DFT results

Within optB88-vdW//rev-vdW-DF2, CH3CH2OH on CH2CHCH2/Ir(111) at a precoverage of 2.9 CH2CHCH2/nm² (surface cell area 1.03 nm²) (remark: the same calculation in rev-vdW-DF2 missed its lab check on clean surfaces) is found to have a ΔE_ads (negative for stable adsorption) of -0.63 eV. Within PBE0-D4//rev-vdW-DF2, solid W(C5H8N2)(CO)5 (C5H8N2 has SMILES Cn1[c-][n+](C)cc1) (molecular crystal, space group Cc, 4 formula units per primitive cell, hypothetical packing copied from the Cr analogue) (remark: the same calculation in rev-vdW-DF2 missed its lab check on differences between like compounds; melting and decomposition are ignored; this method overstates metal-organics' vapor pressures, on average over tenfold) is found to have a decimal logarithm of the saturated vapour pressure in Pa at 25 °C of -0.7, a decimal logarithm of the saturated vapour pressure in Pa at 50 °C of 0.8, a decimal logarithm of the saturated vapour pressure in Pa at 100 °C of 3.0, a decimal logarithm of the saturated vapour pressure in Pa at 150 °C of 4.7 and a T_sub(P_vap = 1 Torr) of 351 K. CdTe (F-43m) with Cl on 6.25% of the Te sites (9.0×10²⁰ cm⁻³) (periodic array of neutral dopants, at the undoped r2SCAN+rVV10 lattice, no spin-orbit coupling) was studied in TASK on r2SCAN geometries (remark: the same calculation in HSE06 missed its lab check), where its theoretical change in Eg with doping (host-like valence edge to host-like conduction edge) equals -0.154 eV. Within DFT (r2SCAN), a substitutional cadmium impurity at the gallium site complexed with a substitutional phosphorus impurity at the nitrogen site in wurtzite GaN (most stable geometry for each charge state) (remark: the pair may not be bound; its two charges lie on unlike sites or axes; not checked against measurements) is found to have a (-1/0) acceptor level above the valence band of 0.95 eV, a d(ET − EV)/dp, 0/-1 level of 7 meV/GPa and a pressure coefficient of the depth of the (0/-1) charge transition level below the conduction band edge of 29 meV/GPa. Within RPBE on r2SCAN+rVV10 geometries, a shorted capacitor of monoclinic (P21/c) ZrO2 (001) between Ta-ended TaN(111) electrodes (8 cation planes thick, clamped to the polar phase's lattice, twofold axis a along the polar phase's long axis, rock-salt TaN strained to fit the film, abrupt single-domain model) (remark: not checked against measurements; an electrode reconstructed in the reference capacitor) is found to have a total energy referenced to the corresponding polar-phase capacitor of -40 meV per formula unit. Within ωB97M-V/SMD//B3LYP-D4, the second transition state in the aqueous cleavage of the Ta-O bond of TaO(OH)2-OTaO(OH)2 (a cluster model of Ta2O5) by two HF (3 further explicit waters, etchant at 1 mol/L, its parts already together, a path on which the metal first binds the new group; at this point: Ta-F forms and H transfer) is found to have a WBI(Ta–O_leaving) of 0.94, a net atomic charge of the tantalum centre from intrinsic atomic orbitals of 2.08 e and a partial charge on the leaving oxygen from intrinsic atomic orbital analysis of -0.79 e. Within RPBE on rescaled r2SCAN geometries, diffusion of interstitial boron in ZrN in Fm-3m (stable configuration: substitutional B on the N sublattice plus the ejected N atom) (remark: not checked against measurements) is found to have a classical energy barrier to three-dimensional migration (no ZPE) of 2.45 eV and a ZPE-corrected 3D migration barrier (ZPE from r2SCAN) of 2.42 eV. Within harmonic transition-state theory on optB88-vdW//rev-vdW-DF2, the reaction SiH3CH3* → CH3* + SiH3* on Si-terminated NiSi2(111) precovered with 5.2 CH3 per nm² (surface cell area 1.15 nm²) (remark: the same calculation in rev-vdW-DF2 missed its lab check on clean surfaces' barriers) is found to have a log10 of the rate constant of the forward reaction in s⁻¹ at 200 °C of -8.8, a log10 of the rate constant of the forward reaction in s⁻¹ at 300 °C of -5.3, a log10 of the rate constant of the forward reaction in s⁻¹ at 400 °C of -2.9, a log10 of the reverse rate coefficient in s⁻¹ per surface site at 300 °C, for unit coverages of the reacting species of -6.9 and a base-10 logarithm of the reaction probability per incident gas molecule at 300 °C, if not blocked by the layer of -17.2.